Simulation summary

We ran PBEsol on r2SCAN geometries on the Pt_N defect in TiTaN2 (I4_1/amd) (alloy with ordered site occupancies) (remark: not checked against measurements) and found that its defect formation energy of dissolved Pt, chemical potentials set by bulk Pt and N2 is 6.21 eV.